Calculated properties

Calculations on gaseous Mg(EtCp)(OH) (name: (ethylcyclopentadienyl)(hydroxo)magnesium) with binary-encounter-Bethe (BEB) theory on G0W0 levels//ωB97X-D3(BJ) (remark: not checked against measurements) yield an E(σ_max) for electron-impact ionization of 72 eV. Calculations on the reaction Si-O + H2 → Si-H + H-O of one molecule with one Si-O bond in amorphous SiO2 of ordinary density, built by bond switching (at one 1.64 Å bond picked for a low product, with the attacked Si bonded to 4 O, and the leaving O to 2 Si at an angle of 143° to the bond) with r2SCAN+rVV10 (remark: this method missed its lab check on reaction energies; the glass is a bond-switching model) yield a reaction free energy (25 °C, 1 bar of each gas) of 0.77 eV, a reaction free energy (400 °C, 1 bar of each gas) of 1.22 eV and a reaction free energy (900 °C, 1 bar of each gas) of 1.83 eV.